DFT results

We ran r2SCAN meta-GGA on Ca2Zn(BO3)2 (C2/m) and found that its average net Bader charge per Ca atom is 1.63 e, its average net Bader charge per Zn atom is 1.41 e, its average net Bader charge per B atom is 2.39 e and its average net Bader charge per O atom is -1.58 e.

We ran r2SCAN meta-GGA on Sc3SiSe (P2_1/m) and found that its average net Bader charge per Sc atom is 1.35 e, its average net Bader charge per Si atom is -2.43 e and its average net Bader charge per Se atom is -1.61 e.

When Ca3Au4Zn2 (C2/m) is calculated with r2SCAN meta-GGA, the average net Bader charge per Ca atom is 1.44 e, the average net Bader charge per Au atom is -1.13 e and the average net Bader charge per Zn atom is 0.11 e.

We ran r2SCAN meta-GGA on CsBa2Cr2H11 (I4/mmm) and found that its average net Bader charge per Cs atom is 0.83 e, its average net Bader charge per Ba atom is 1.49 e, its average net Bader charge per Cr atom is 1.28 e and its average net Bader charge per H atom is -0.58 e.

When KGaGeTe3 (Cmcm) is calculated with r2SCAN+rVV10, the average net Bader charge per K atom is 0.81 e, the average net Bader charge per Ga atom is 0.64 e, the average net Bader charge per Ge atom is 0.50 e and the average net Bader charge per Te atom is -0.65 e.

We ran r2SCAN meta-GGA on inverse perovskite LiSrH3 and found that its average net Bader charge per Li atom is 0.86 e, its average net Bader charge per Sr atom is 1.48 e and its average net Bader charge per H atom is -0.78 e.

We ran r2SCAN meta-GGA on Ce2AmN3 (Immm) and found that its average net Bader charge per Ce atom is 1.81 e, its average net Bader charge per Am atom is 1.54 e and its average net Bader charge per N atom is -1.72 e.

We ran r2SCAN meta-GGA on ScTi5Ga6 (C2/m) and found that its average net Bader charge per Sc atom is 1.30 e, its average net Bader charge per Ti atom is 0.96 e and its average net Bader charge per Ga atom is -1.02 e.

When Ca3NiSn3 (C2/m) is calculated with r2SCAN meta-GGA, the average net Bader charge per Ca atom is 1.36 e, the average net Bader charge per Ni atom is -0.73 e and the average net Bader charge per Sn atom is -1.12 e.

When Mo2O4(SO4) (P2_1) is calculated with r2SCAN+U, the average net Bader charge per Mo atom is 2.69 e, the average net Bader charge per S atom is 4.16 e and the average net Bader charge per O atom is -1.19 e.

We ran r2SCAN+rVV10 on C7H4Cl5FOTi (P21/c) and found that its average net Bader charge per Ti atom is 2.12 e, its average net Bader charge per H atom is 0.12 e, its average net Bader charge per C atom is 0.24 e, its average net Bader charge per O atom is -1.23 e, its average net Bader charge per Cl atom is -0.46 e and its average net Bader charge per F atom is -0.68 e.

We ran r2SCAN meta-GGA on SrPd2Ga2 (P4/nmm) and found that its average net Bader charge per Sr atom is 1.42 e, its average net Bader charge per Pd atom is -0.91 e and its average net Bader charge per Ga atom is 0.20 e.